Simulation summary

single SnSe$_2$ sheet on a polar monolayer In$_2$S$_3$ substrate of the α-In$_2$Se$_3$ structure type, (1×1)/(1×1) heterostructure, polar layer lattice-matched by strain, upon switching its polarization from away from to toward SnSe$_2$ by HSE06 on r²SCAN+rVV10 geometries (remark: not checked against measurements) → change in the site-averaged electrostatic potential difference (SnSe$_2$ minus polar layer) 1.673 V